Simulation summary

Task: estimate the RPBE result for O4 Si1 W1 (#123) (at 5 GPa).
Answer: calculated energy gap 0.00 eV

Task: estimate the SevenNet-0 (machine-learned potential) result for SmZnSi (P4/nmm) (-4.5% uniaxial strain along [100], other dimensions held).
Answer: E(ε) − E(0) 15.56 meV atom⁻¹ and uniaxial stress (tension positive) -5.711 GPa

Q: What does SevenNet-0 (machine-learned potential) give for Rh1 Ru2 Ta1 (#123)?
A: The E_f is -0.33 eV per atom.

Task: estimate the PET-OMat-S (machine-learned potential) result for CoPtSi2 (P4mm) (remark: without LO-TO splitting).
Answer: highest optical phonon frequency at Γ 389 cm^-1